DFT results

InGaNSb (space group R3m), (11-20) surface, 7.8 Å film by DFT-PBEsol → average nearest-neighbor distance 2.139 Å, slab thickness d between the centres of the outermost atoms 7.245 Å, minimum interatomic distance 1.865 Å